formula & symmetry & method & K/G & longitudinal sound velocity v$_{L}$ [km/s] & transverse sound velocity [km/s] & mean acoustic wave velocity [km/s] & Debye characteristic temperature [K] & minimal lattice thermal conductivity (k$_{min}$) [W m⁻¹ K⁻¹] \\
\hline
Mg$_{2}$MnO$_{3}$ (magnesium manganese oxide) & P-3m1 & r2SCAN+U & 1.55 & 8.45 & 4.98 & 5.51 & 766 & 2.2 \\
C12H24CdCl6N4O2 & P-1 & r2SCAN+rVV10 & 2.83 & 3.96 & 1.94 & 2.18 & 297 & 0.92 \\